DFT results

Compound & Symmetry & Case & Theory & Remark & Result \\
\hline
RuOF$_4$ adsorbed on Ru(0001) already carrying 9.8 O adatoms per square nanometre & - & 1.02 nm² cell & rev-vdW-DF2 & the layer rearranges into a higher form than its reference, and a lower one may exist & shortest bond from adsorbate Ru to surface Ru 2.49 Å; closest F(ads)–Ru(surf) contact 2.13 Å; closest O(ads)–Ru(surf) contact 1.99 Å; longest intra-adsorbate Ru-F bond length 2.03 Å; Ru-O bond length of the adsorbed species 2.10 Å \\
HF-dosed α-quartz SiO$_2$(0001) (9.7 geminal silanols nm⁻², 2.8 HF nm⁻²) & - & one impact of a neutral 25 eV Ar atom, incident along the normal, on a line that passes 1.49 Å from H 2.4 Å above the top and 1.65 Å from O 1.6 Å above the top, slab at 0 K & r2SCAN molecular dynamics & the total energy wasn't well conserved; one trajectory, not a mean & kinetic energy of all atoms neither sputtered nor reflected at the end of the run (387 fs) 5.31 eV; net potential energy gained by the end of the 387 fs simulation 8.22 eV; E$_{diss}$ (damping into the surrounding solid, end of the 387 fs run) 11.61 eV \\
monoclinic ZrO$_2$ & - & F$_{\mathrm{O}}$-N$_{\mathrm{O}}$ pair, charge -1, spin 1/2, on the O site with 4 Zr at a mean 2.21 Å and the O site with 3 Zr at a mean 2.09 Å, about C1 symmetry, nucleus: Zr with 7 O at 2.06 to 2.30 Å, 5.7 Å from the atom with the most spin & r2SCAN on HSE06 geometries & not checked against measurements & ⁹¹Zr quadrupole coupling constant C$_Q$ -23.8 MHz \\
amorphous ZnSnO3 & - & reaction Zn-O + H2O → Zn-OH + H-O of one molecule with one Zn-O bond, at one 2.06 Å bond picked as typical, with the attacked Zn bonded to 5 O, and the leaving O to 2 Sn and 2 Zn at angles of 104°, 109° and 110° to the bond, before the molecule comes & r2SCAN+rVV10 & a learned potential made the glass & attacked-Zn Bader charge 1.31 e; Bader effective charge of the departing O atom -1.28 e \\
C at the Ru(0001)/TiN(001) coincidence interface & - & most stable site, one solute atom per 1.01 nm², matched at 16:11 surface cells, rotated by 4.3°, TiN strained by 3.1% and -0.2% & DFT (r2SCAN) & an idealized interface, with no sites tried inside the TiN & nearest N neighbor distance of the C solute 1.36 Å; QTAIM charge of the C solute -0.13 e \\
a-InGaO (In:Ga = 2:1) & - & O atom (bonded to 4 In; 3.80 Å from the defect) at interstitial H (charge -1; as a hydroxyl; nearest metals Ga at 2.3 Å, In at 2.4 Å, In at 2.5 Å, In at 2.7 Å and In at 2.8 Å) & LAK on r2SCAN geometries & such values missed their lab check; a learned potential made the glass; it may ionize in a larger cell; metals trap two of the electrons, and in HSE06 such forms are almost never as stable as charge +1 & C_Q(¹⁷O) -1.19 MHz \\
gas-phase ligand exchange Co(acac)2 + Si2H6 → CoH(acac) + CH3C(O)CHC(CH3)OSiH2SiH3 & - & acac: acetylacetonate & transition-state theory with Eckart tunneling on ωB97M-V//ωB97X-D3(BJ) & not checked against measurements & decadic logarithm of the reaction rate constant in cm³ per molecule per second at 100 °C in the high-pressure limit -28.8; decadic logarithm of the reaction rate constant in cm³ per molecule per second at 200 °C in the high-pressure limit -24.2; decadic logarithm of the reaction rate constant in cm³ per molecule per second at 300 °C in the high-pressure limit -21.9; decadic logarithm of the reaction rate constant in cm³ per molecule per second at 400 °C in the high-pressure limit -20.7 \\
3C-SiC & F-43m & Mg$_{\mathrm{Si}}$ center, net spin 2 μB at charge 0 and 1 μB at charge -1 & HISS & such values missed their lab check & Franck–Condon shift d$_{FC}$ in charge state 0, from the geometry of charge state -1 0.42 eV; mean number of phonons emitted (Huang–Rhys factor) on relaxing in charge state 0 from the charge -1 geometry 6.0; effective mode energy in charge state 0, one-dimensional 0/-1 configuration coordinate 64 meV; Franck–Condon shift d$_{FC}$ in charge state -1, from the geometry of charge state 0 0.46 eV; mean number of phonons emitted (Huang–Rhys factor) on relaxing in charge state -1 from the charge 0 geometry 6.2; effective mode energy in charge state -1, one-dimensional 0/-1 configuration coordinate 69 meV \\
amorphous In-Ga-Zn-O (In:Ga:Zn = 1:3:6) & - & Zn atom (bonded to 4 O and 1 H; to 4 O without the defect; 1.84 Å from the defect) at interstitial H (charge -1; as H on metal; nearest metals Zn at 1.6 Å, Zn at 1.8 Å, Zn at 2.6 Å, Ga at 2.9 Å and Ga at 3.4 Å) & DFT (r2SCAN) & not checked against measurements; a learned potential made the glass; usually not the lowest form at this charge; includes a lasting rearrangement of the glass; without the cell's charged background, about 0.2 eV higher per unit of positive charge; with the core hole its sign may differ & Zn 1s BE shift (initial state only) vs. mean Zn BE of the defect-free film 0.01 eV; Zn 1s binding energy shift in the initial-state approximation, relative to the same atom without the defect -0.03 eV \\
0.25 ML O(fcc)/Ir(111)-(2×2) & - & O atom (in Cl3OW; bonded to W) of reacted WOCl4 (split into Cl3OW (on Ir and O) and Cl (on Ir)), coverage 0.98 per nm² & r2SCAN on r2SCAN+rVV10 geometries & other products may be lower & Bader effective charge of oxygen in the ground state -0.76 e; net Bader charge of the core-ionized oxygen atom, core-hole charge included -0.56 e; change in adsorbate Bader electron population from the ground state to the core-hole state (overestimates electron transfer) 0.92 \\
Ca/Nb co-substituted wurtzite GaN with cation-site fractions of 8.33% Ca and 4.17% Nb & - & stress-free, one quasi-random Ga42Ca4Nb2N48 cell & DFT-PBEsol & the same calculation in r2SCAN+rVV10 missed its lab check & ordinary component of the high-frequency dielectric tensor, E ⊥ c 6.17; ε∞ (E ∥ c) 6.37 \\
zircon-type ZrSiO$_4$ & - & V$_{\mathrm{O}}$-H$_{\mathrm{i}}$ pair, charge -2, spin 1/2, about C1 symmetry, nucleus: Zr with 1 H at 2.02 Å and 7 O at 2.11 to 2.33 Å, 3.15 Å from the atom with the most spin & PBEsol on HSE06 geometries & hardly checked against measurements for such a metal; much of the isotropic part may be the PAW potential's error; the isotropic part is numerically unsure by about 3 MHz; the orbital term is left out, and may be large; the isotropic part lacks core polarization & isotropic ⁹¹Zr HFCC -13.7 MHz \\
first transition state in the aqueous cleavage of the Ge-Ge bond of GeH3-GeH3 (a cluster model of germanium) by water (helped by NH3) & - & 3 further explicit waters, etchant at 1 mol/L, direct path with no adduct; at this point: Ge-O forms, Ge-Ge breaks and H transfer & B3LYP-D4/C-PCM & - & length of the Ge–Ge bond to the leaving group 3.260 Å; imaginary frequency (absolute value) 48 1/cm; length of the partially formed Ge-O bond 1.899 Å; angle between the forming bond and the leaving-group bond 177 degrees \\
TiN & Fm-3m & C$_{\mathrm{i}}$ center, C takes a site of N and pushes that atom out, under 1 bar each of CH4 and H2, if no compound forms & DFT (r2SCAN) & not checked against measurements & log₁₀ solubility of C (C/host atomic ratio) at 100 °C -83.1; log₁₀ solubility of C (C/host atomic ratio) at 400 °C -43.5; log₁₀ solubility of C (C/host atomic ratio) at 800 °C -24.8 \\
OsAl & Pm-3m & unsupported Ø 0.96 nm nanowire with [100] axial orientation, made, 16 atoms per repeat, as Al8Os8, 300 K, current along the wire & RPBE on rescaled r2SCAN geometries & not checked against measurements; partly reconstructed from the ideal cut & G$_{ball}$ (ΔE$_F$ = -0.2 eV) 6.15 G₀; G$_{ball}$ (ΔE$_F$ = -0.1 eV) 8.45 G₀; G$_{ball}$ (ΔE$_F$ = +0.1 eV) 10.1 G₀; G$_{ball}$ (ΔE$_F$ = +0.2 eV) 7.45 G₀ \\
ordered Hf$_{0.5}$Zr$_{0.5}$O$_2$ & Pc & Ga$_{\mathrm{Hf}}$-V$_{\mathrm{O}}$ pair, on the O site with 2 Hf + 1 Zr neighbours at a mean 2.11 Å, net spin 0 μB at charge -1 and 1 μB at charge -2 & DD-r2SCAN & the host also self-traps holes; such values missed their lab check & luminescence band width at 0 K for capture of a hole by the defect with charge -2 0.41 eV \\